Pt₃RhSi₄Sr₂ in P4̄m2 | AM05 | formation enthalpy -0.94 eV/atom
GaHg₂LiSe₄ in I4̄ | HSE06 hybrid DFT | formation enthalpy -0.67 eV/atom
ordered In₀.₅Ga₀.₅P₀.₂₅As₀.₇₅ in Cc, P1 ordered phase, 58% dissimilar pairs | PET-MAD-S 1.6 (machine-learned potential) | atomic volume 24.9 Å3/atom
magnesium orthogermanate in Fd3̄m | HSEsol | electron effective mass 0.35 mₑ
Ir₃Ru₃V₂ in R3̄m, +3.6% shear, axes [0001] and [112̄0] | HSE12s (remark: doubtful: the k-mesh, or the interpolation on it, may be too coarse) | average DOS within approximately ±0.2 eV of the Fermi level 0.648 states/eV per atom
CaCoSb₂ in P4/nmm | MACE-MPA-0 (machine-learned potential) | softest optical mode frequency at q = 0 (negative if unstable) -34.20 cm⁻¹
Au₂Se₃Si in Cc | GGA-PBEsol | formation enthalpy -0.14 eV/atom
BiAs3Se6 in P21/m, -0.75% biaxial strain in the (001) plane | evGW0@r²SCAN | theoretical Eg 0.99 eV